Simulation summary

## VN (P-6m2), dissolved Mn, rich limits set by the pure elements or spontaneous vacancies, ignoring other compounds
RPBE on r²SCAN geometries results
remark: the same calculation in r2SCAN missed its lab check
equilibrium Ea for V-vacancy-assisted diffusion from the ground-state site, V-rich: 6.24 eV
equilibrium activation energy for diffusion by the V vacancy mechanism, relative to its most stable site (N-rich limit): 4.29 eV

## V2N (P-31m), dissolved Ti, rich limits set by the pure elements or spontaneous vacancies, ignoring other compounds
PBEsol on r²SCAN geometries results
remark: the same calculation in r2SCAN missed its lab check; this route is in doubt
equilibrium Ea for V-vacancy-assisted diffusion from the ground-state site, V-rich: 5.65 eV
equilibrium activation energy for diffusion by the V vacancy mechanism, relative to its most stable site (N-rich limit): 3.96 eV